Q: What does PBE+D3(BJ) give for ReMo3S8 (Pmm2) (+0.5% axial strain in the [010] direction)?
A: The d_max from Mo to its first coordination shell is 2.439 angstrom.

Task: estimate the DFT-PBEsol result for Nb3TaSe6 (Pm).
Answer: atomic volume 19.5 Å³/atom

Task: estimate the DFT-PBEsol result for Pt2MoNb (Pm).
Answer: density of states within about 0.2 eV of the Fermi energy 0.870 states/eV per atom

Task: estimate the MACE-MPA-0+D3(BJ) (machine-learned potential) result for CuSbPCl (P3m1).
Answer: formation energy per atom -0.22 eV atom⁻¹

Task: estimate the DFT-HSE06 result for BiVLi2O6 (R3).
Answer: computed bandgap 2.44 eV

Task: estimate the DFT-r2SCAN result for V2SiGe (Pmmm).
Answer: density of states within about 0.2 eV of the Fermi energy 0.647 states/eV per atom and average vF 4.454 10⁵ m/s

Task: estimate the DFT-PBEsol result for PtCu3Al4 (P4/mmm) (-1.5% biaxial strain in the (001) plane).
Answer: atomic volume 13.3 Å³/atom

Q: What does rev-vdW-DF2+U give for TiHf2C2O (I4/mmm)?
A: The density of states within about 0.2 eV of the Fermi energy is 0.312 states/eV per atom.

When PbS (Fm-3m) is measured, the bulk modulus is 58.6 GPa (galena, 298 K, adiabatic, from single-crystal constants).
Q: What does rVV10 give for galena (PbS) (Fm-3m)?
A: The bulk modulus is 55 GPa.

Q: What does rev-vdW-DF2 give for NbWS4 (P-6m2) (at 1.5 gigapascals)?
A: The density of states within about 0.2 eV of the Fermi energy is 0.429 states/eV per atom.

Q: What does DFT-r2SCAN give for RuNiAg2 (R3m)?
A: The computed bandgap is 0.00 eV.

Q: What does DFT-PBE give for ZnHgCdS3 (P3m1) (under biaxial strain of -1% in the (0001) plane)?
A: The E_strain is 1.696 meV per atom and the mean in-plane stress σ∥ (positive = tensile) is -0.978 GPa.